First-principles data

Ta<sub>5</sub>Zr<sub>2</sub> in I4/mmm by vdW-DF -> mean density of states in a window of roughly ±0.2 eV centred on E<sub>F</sub> 1.386 states/eV per atom
BiNiNO in P4/nmm, 12 GPa by r²SCAN-L -> mean density of states in a window of roughly ±0.2 eV centred on E<sub>F</sub> 0.235 states/eV per atom
Sc<sub>4</sub>GaC<sub>2</sub>Pb in P-6m2 by r2SCAN -> mean density of states in a window of roughly ±0.2 eV centred on E<sub>F</sub> 0.203 states/eV per atom, G<sub>Hill</sub> 66.92 GPa, VRH-averaged elastic modulus E 162.6 GPa, C<sub>11</sub> 201.5 GPa, C<sub>12</sub> 60.46 GPa, C<sub>13</sub> 32.24 GPa
Ga<sub>3</sub>Co<sub>2</sub>Ti<sub>3</sub> in P-62m by vdW-DF3-opt1 -> mean density of states in a window of roughly ±0.2 eV centred on E<sub>F</sub> 0.543 states/eV per atom
PbBaAsCl in Pmm2 by r²SCAN+rVV10 -> mean density of states in a window of roughly ±0.2 eV centred on E<sub>F</sub> 0.206 states/eV per atom
Hf3Nb3Pt2 in Pmm2 by AM05 -> mean density of states in a window of roughly ±0.2 eV centred on E<sub>F</sub> 0.669 states/eV per atom
A15 RuCr<sub>3</sub> in Pm-3n by r2SCAN (remark: doubtful: the average over energy may be far from the value at the Fermi level itself, and can even change the other way) -> mean density of states in a window of roughly ±0.2 eV centred on E<sub>F</sub> 1.309 states/eV per atom
NiPt<sub>4</sub>RuSi<sub>4</sub> in Amm2, +1% uniaxial deformation along [100] by N12 -> mean density of states in a window of roughly ±0.2 eV centred on E<sub>F</sub> 0.478 states/eV per atom
Al<sub>3</sub>AsSeS<sub>2</sub> in Cm by rev-vdW-DF2 -> mean density of states in a window of roughly ±0.2 eV centred on E<sub>F</sub> 0.398 states/eV per atom
PdMn<sub>3</sub>Ti<sub>4</sub> in P4/mmm, +0.8% uniaxial deformation along [110] by r2SCAN (remark: doubtful) -> mean density of states in a window of roughly ±0.2 eV centred on E<sub>F</sub> 0.710 states/eV per atom, spin polarization near E<sub>F</sub> -54.43 %, largest local magnetic moment (spin contribution) 2.518 μ_B, strain energy E<sub>s</sub> 0.558 meV atom⁻¹, stress along the uniaxial loading direction (positive for tension) 1.467 GPa
B<sub>4</sub>NAsSb<sub>2</sub> in Amm2 by LDA -> mean density of states in a window of roughly ±0.2 eV centred on E<sub>F</sub> 0.092 states/eV per atom
In<sub>3</sub>Cu in Pm-3m by PBEsol -> mean density of states in a window of roughly ±0.2 eV centred on E<sub>F</sub> 0.446 states/eV per atom, ⟨v<sub>F</sub>⟩ 12.57 10⁵ m/s
Al<sub>5</sub>Co<sub>4</sub>Mo in P4/mmm, -2% biaxial strain parallel to (100) by WC (remark: doubtful: the average over energy may be far from the value at the Fermi level itself, and can even change the other way) -> mean density of states in a window of roughly ±0.2 eV centred on E<sub>F</sub> 0.608 states/eV per atom
In<sub>2</sub>Au<sub>6</sub>Co in C2/m by OFR2 -> mean density of states in a window of roughly ±0.2 eV centred on E<sub>F</sub> 0.331 states/eV per atom, spin polarization near E<sub>F</sub> -12.05 %, largest local magnetic moment (spin contribution) 1.808 μ_B
NbHf<sub>2</sub>S<sub>3</sub>Te<sub>3</sub> in P3m1, -2% biaxial strain parallel to (0001) by HSE06+D3(BJ) -> mean density of states in a window of roughly ±0.2 eV centred on E<sub>F</sub> 0.356 states/eV per atom
cubic perovskite NbBaO<sub>3</sub> in Pm-3m, +2% biaxial strain parallel to (110), zero out-of-plane strain by r2SCAN -> mean density of states in a window of roughly ±0.2 eV centred on E<sub>F</sub> 0.269 states/eV per atom, strain energy E<sub>s</sub> 13.11 meV atom⁻¹, ⟨σ<sub>∥</sub>⟩ (tension positive) 7.719 GPa
PtGaV<sub>6</sub> in Pm-3 by PBEsol -> mean density of states in a window of roughly ±0.2 eV centred on E<sub>F</sub> 1.428 states/eV per atom
Ta<sub>4</sub>C<sub>3</sub>P in R-3m by LDA -> mean density of states in a window of roughly ±0.2 eV centred on E<sub>F</sub> 0.394 states/eV per atom
Al<sub>5</sub>NiCo<sub>2</sub> in R-3m by r2SCAN -> mean density of states in a window of roughly ±0.2 eV centred on E<sub>F</sub> 0.676 states/eV per atom, spin polarization near E<sub>F</sub> -56.35 %, largest local magnetic moment (spin contribution) 1.640 μ_B
NiPdPt<sub>2</sub>Mn<sub>2</sub> in P4mm by SCAN+rVV10 -> mean density of states in a window of roughly ±0.2 eV centred on E<sub>F</sub> 0.620 states/eV per atom, spin polarization near E<sub>F</sub> -55.09 %, largest local magnetic moment (spin contribution) 4.082 μ_B
Pd<sub>5</sub>Re in Cmmm, +1.2% biaxial strain parallel to (001) by PBEsol -> mean density of states in a window of roughly ±0.2 eV centred on E<sub>F</sub> 0.913 states/eV per atom, strain energy E<sub>s</sub> 3.866 meV atom⁻¹, ⟨σ<sub>∥</sub>⟩ (tension positive) 3.439 GPa
IrGe in Pnma by vdW-DF-cx -> mean density of states in a window of roughly ±0.2 eV centred on E<sub>F</sub> 0.548 states/eV per atom
Nb<sub>3</sub>CN<sub>2</sub> in Immm, [010], [001] shear strain component = +1.5% by rVV10 -> mean density of states in a window of roughly ±0.2 eV centred on E<sub>F</sub> 0.373 states/eV per atom
CuMnCeGe<sub>2</sub> in I-4m2 by LDA (remark: doubtful: the average over energy may be far from the value at the Fermi level itself, and can even change the other way) -> mean density of states in a window of roughly ±0.2 eV centred on E<sub>F</sub> 2.001 states/eV per atom, spin polarization near E<sub>F</sub> 30.50 %
NiCoCe<sub>2</sub>N in P4/mmm by PBEsol -> mean density of states in a window of roughly ±0.2 eV centred on E<sub>F</sub> 2.023 states/eV per atom, spin polarization near E<sub>F</sub> 8.65 %, G<sub>Hill</sub> 28.79 GPa, VRH-averaged elastic modulus E 80.21 GPa, C<sub>11</sub> 189.7 GPa, C<sub>12</sub> 73.17 GPa
Ti2MnPt2CuAl2 in P-4m2 by PBEsol -> mean density of states in a window of roughly ±0.2 eV centred on E<sub>F</sub> 0.505 states/eV per atom, G<sub>Hill</sub> 69.35 GPa, VRH-averaged elastic modulus E 185.9 GPa, C<sub>11</sub> 317.2 GPa, C<sub>12</sub> 93.80 GPa, C<sub>13</sub> 173.3 GPa
TaTiN in P4/nmm by HSE06 -> mean density of states in a window of roughly ±0.2 eV centred on E<sub>F</sub> 0.427 states/eV per atom
Mg<sub>2</sub>Ge<sub>3</sub> in C2/m by LDA -> mean density of states in a window of roughly ±0.2 eV centred on E<sub>F</sub> 0.440 states/eV per atom
WSi<sub>2</sub> in Cmcm by r²SCAN+rVV10 -> mean density of states in a window of roughly ±0.2 eV centred on E<sub>F</sub> 0.283 states/eV per atom
PtW<sub>3</sub> in Pm-3n by TPSS -> mean density of states in a window of roughly ±0.2 eV centred on E<sub>F</sub> 0.892 states/eV per atom
CoTi in Pm-3m by HSE12s (remark: doubtful) -> mean density of states in a window of roughly ±0.2 eV centred on E<sub>F</sub> 0.317 states/eV per atom, spin polarization near E<sub>F</sub> 53.05 %, largest local magnetic moment (spin contribution) 1.790 μ_B
B2 AlRu, +0.8% biaxial strain parallel to (110) by r2SCAN -> mean density of states in a window of roughly ±0.2 eV centred on E<sub>F</sub> 0.760 states/eV per atom, ⟨v<sub>F</sub>⟩ 5.784 10⁵ m/s, strain energy E<sub>s</sub> 2.271 meV atom⁻¹, ⟨σ<sub>∥</sub>⟩ (tension positive) 3.336 GPa